First-principles data

Task: estimate the mBEEF result for Al4HfZr2C6 (R3m).
Answer: electronic density of states near the Fermi level (within about 0.4 eV) 0.131 states/eV per atom

Q: What does DFT-HSE06 give for O4SiSr2 (I4/mmm)?
A: The lattice parameter along the a axis is 3.703 Å, the unit-cell edge length c is 12.24 Å, the crystallographic density D_x is 5.288 g/cm3, the average nearest-neighbor distance is 2.027 Å and the mean bond length at the Si site for 6-fold coordination is 1.831 Å.
Experimentally, O4SiSr2 (orthorhombic, Pnma) has a density of 4.5 g/cm³ (298 K).

Task: estimate the DFT-HSE06 result for CmO (Fm-3m) (remark: not the ground state; doubtful).
Answer: theoretical E_g 0.00 eV

Task: estimate the DFT-HSE06 result for AgBaBiTe3 (P2_1/m).
Answer: formation energy per atom -0.84 eV per atom

Task: estimate the DFT-PBEsol result for the Cu3Pt4W (100) surface (I4/mmm) (9.7 Å film).
Answer: E_vac − E_F 5.20 eV

Task: estimate the DFT (LDA) result for a film with its surfaces parallel to the (11-20) planes of Al6Cu3Ir (about 8 Å thick, with Ti for the outermost Al) (remark: doubtful).
Answer: E_vac − E_F 3.66 eV

Q: What does DFT-PBEsol give for Ag substituting for Cu in IrCu2Al4 (Cmmm) (25% Ag)?
A: The electronic density of states near the Fermi level (within about 0.4 eV) is 0.232 states/eV per atom.

Q: What does DFT (LDA) give for Nb5Ru6Pt (Immm) (remark: doubtful: it includes the strain energy of another functional's geometry)?
A: The formation energy per atom is -0.23 eV per atom.

Q: What does r²SCAN+rVV10 give for Cr on the Hg site (Cr_Hg) in stannite-type Cu2HgSnTe4 (1 in 4)?
A: The net spin magnetic moment per cell is 4.07 μ_B and the largest atomic spin magnetic moment is 3.894 μ_B.

Task: estimate the DFT-HSE06 result for S3Sc2 (C2/c).
Answer: minimum distance between any two atoms 2.521 Å

Task: estimate the DFT (LDA) result for the (111) surface of Rh3Ni (Pm-3m) (8.6 Å film) (remark: doubtful).
Answer: E_vac − E_F 5.43 eV

Q: What does AM05 give for Hg on the Zn site (Hg_Zn) in CaF5Zn (C2/c) (1 in 4) (remark: doubtful: it includes the strain energy of another functional's geometry)?
A: The ΔE_sub is 1.93 eV.